DFT results

Formula, Space group, Case, measured, Method, Calculated band gap [eV]
Hf2TiCN2, No. 107, -, -, r2SCAN meta-GGA, 0.00
hexagonal close-packed Ru(0001) surface, -, film 8.5 angstroms in thickness, "bulk Ru (hexagonal, P63/mmc): band gap 0 eV (a metal, no gap)", LDA (VWN)+SOC, 0.00
Ge-I(111) surface, -, "H-passivated thin film, t = 9.8 Å", -, r2SCAN meta-GGA, 0.88
lanthanum scandium germanide La3ScGe3, No. 187, "(11-20) face, film 11.7 angstroms in thickness", -, DFT (PBE), 0.00